DFT results

formula  symmetry  system  functional  result
Co3Pd2  P-6m2  substitutional Ir impurity at the Co site (site 2 of 4), dopant: Ir, 16.7%  HSE06 hybrid DFT  D(E) averaged from about 0.4 eV below to about 0.4 eV above E_F 0.536 states/eV per atom; degree of spin polarisation around E_F -48.88 %; total spin magnetic moment of the cell 13.4 μB; max. atomic spin moment m_s 2.365 μB
MgZr3Pt2PdIn2  Cm  -  r2SCAN+SOC  D(E) averaged from about 0.4 eV below to about 0.4 eV above E_F 0.443 states/eV per atom
TaTi2Fe  Ama2  -  HSE06 hybrid DFT  D(E) averaged from about 0.4 eV below to about 0.4 eV above E_F 0.581 states/eV per atom
CaInB2O6  R-3  Ga substituting for In, 1 in 4  HISS  D(E) averaged from about 0.4 eV below to about 0.4 eV above E_F 0.338 states/eV per atom
W3Ge  Pm-3n  neutral Ge-site vacancy, supercell of 32 atoms  DFT (PBEsol)  D(E) averaged from about 0.4 eV below to about 0.4 eV above E_F 0.439 states/eV per atom
Ru3Ag2Cu2  P-1  -  HSEsol  D(E) averaged from about 0.4 eV below to about 0.4 eV above E_F 0.660 states/eV per atom
D019 WIr3  -  substitutional In impurity at the Ir site, site fraction 1/18  optPBE-vdW  D(E) averaged from about 0.4 eV below to about 0.4 eV above E_F 0.661 states/eV per atom
LaInAl  P-6m2  neutral Al on the In site, supercell of 36 atoms  DFT (PBEsol)  D(E) averaged from about 0.4 eV below to about 0.4 eV above E_F 0.570 states/eV per atom
Au4Sn3  I-43d  -  DFT (PBEsol)  D(E) averaged from about 0.4 eV below to about 0.4 eV above E_F 0.360 states/eV per atom
L12 MnNi3  Pm-3m  substitutional Mg impurity at the Mn site, dopant: Mg, 11.1%  DFT (PBEsol)  D(E) averaged from about 0.4 eV below to about 0.4 eV above E_F 1.150 states/eV per atom; degree of spin polarisation around E_F 14.89 %; total spin magnetic moment of the cell 36.65 μB; max. atomic spin moment m_s 3.009 μB
LaAg2Al2  I4/mmm  -  r2SCAN meta-GGA  D(E) averaged from about 0.4 eV below to about 0.4 eV above E_F 0.580 states/eV per atom
half-Heusler MgNiSb  F-43m  Cd substituting for Mg, 12.5% Cd  DFT (PBEsol)  D(E) averaged from about 0.4 eV below to about 0.4 eV above E_F 0.464 states/eV per atom
Pd13Al9  P-3m1  -  DFT (PBEsol)  D(E) averaged from about 0.4 eV below to about 0.4 eV above E_F 0.313 states/eV per atom
K3ScTa2O9  P-3m1  substitutional W impurity at the Ta site, site fraction 1/6  AM05  D(E) averaged from about 0.4 eV below to about 0.4 eV above E_F 0.508 states/eV per atom
Ag2CrO2  P-3m1  neutral Cr-site vacancy, supercell of 35 atoms  r2SCAN+rVV10  D(E) averaged from about 0.4 eV below to about 0.4 eV above E_F 0.222 states/eV per atom; degree of spin polarisation around E_F 74.67 %; total spin magnetic moment of the cell 13.45 μB; max. atomic spin moment m_s 2.058 μB
Ir3PtGa4  P4/mmm  Ge substituting for Ga (14-fold site), 1 in 16  DFT (PBEsol)  D(E) averaged from about 0.4 eV below to about 0.4 eV above E_F 0.265 states/eV per atom
SrInBi2  P4/mmm  -  GAM  D(E) averaged from about 0.4 eV below to about 0.4 eV above E_F 0.512 states/eV per atom
NiSi (nickel monosilicide)  Pmmn  -  BLYP  D(E) averaged from about 0.4 eV below to about 0.4 eV above E_F 0.282 states/eV per atom
CoNi6Ge  Cm  pair in the close arrangement  r2SCAN meta-GGA  D(E) averaged from about 0.4 eV below to about 0.4 eV above E_F 0.970 states/eV per atom; degree of spin polarisation around E_F -62.10 %; total spin magnetic moment of the cell 10.53 μB; max. atomic spin moment m_s 2.104 μB; pair interaction energy E_int (negative values indicate attraction) 0.152 eV
Cr23C6  Fm-3m  -  OFR2  D(E) averaged from about 0.4 eV below to about 0.4 eV above E_F 0.822 states/eV per atom
ZrTiSe4  P2/m  substitutional Mo impurity at the Zr site, site fraction 1/4  r2SCAN meta-GGA  D(E) averaged from about 0.4 eV below to about 0.4 eV above E_F 0.250 states/eV per atom; degree of spin polarisation around E_F 44.62 %; total spin magnetic moment of the cell 2.333 μB; max. atomic spin moment m_s 1.692 μB
B82-Zr2Al  P63/mmc  -  rev-vdW-DF2  D(E) averaged from about 0.4 eV below to about 0.4 eV above E_F 0.968 states/eV per atom; G_Hill 53.63 GPa; E_Hill 137.4 GPa; second-order elastic constant C11 177.5 GPa; second-order elastic constant C12 88.09 GPa; second-order elastic constant C13 54.20 GPa
Ca2Pt3InGa4  C222  substitutional Ge impurity at the Ga site (site 1 of 3), site fraction 1/12  HSE12s  D(E) averaged from about 0.4 eV below to about 0.4 eV above E_F 0.381 states/eV per atom
MgLaSn2  I-42m  Au substituting for Mg, 1 in 8  BLYP  D(E) averaged from about 0.4 eV below to about 0.4 eV above E_F 0.366 states/eV per atom